PET-OMAD-S (machine-learned potential) run on ScTi4Ir5 [P4/mmm] finished: lowest optical-branch frequency at the BZ center (negative for an imaginary mode) = 41.54 cm^-1
HSE06 hybrid DFT run on Ba3SbO6 [R-3], Sn substituting for Sb, 1 in 4 finished: D(E) averaged from about 0.4 eV below to about 0.4 eV above E_F = 0.583 states/eV per atom
HSE06 hybrid DFT run on pyrite-type PbO2 [Pa-3], selenium substituting for oxygen, 1 of 16 replaced (remark: doubtful: it includes the strain energy of another functional's geometry) finished: substitutional energy = 3.33 eV
HSE06 hybrid DFT run on HfIrRhSn [I-4m2] finished: bulk modulus K = 216 GPa
HSE12s run on Mg8Au3Bi2 [Cmmm], (010)-oriented surface, 21.9 Å thick layer finished: theoretical band-gap energy = 0.00 eV
r2SCAN meta-GGA run on SnSO [Imma] finished: E_f = -1.04 eV atom⁻¹
r2SCAN meta-GGA run on FePtCu [Imm2] finished: D(E) averaged from about 0.2 eV below to about 0.2 eV above E_F = 0.470 states/eV per atom, ⟨v_F⟩ = 5.470 10⁵ m/s, spin polarization P close to the Fermi level = -41.56 %, largest local magnetic moment (spin contribution) = 3.158 μ_B
HSE06 hybrid DFT run on Sn2Ge3Te5 [Cm], neutral copper interstitial, 40 atoms/cell finished: theoretical widest DOS gap near the Fermi level E_F = 0.506 eV, theoretical highest occupied to lowest unoccupied eigenvalue gap = 0.000 eV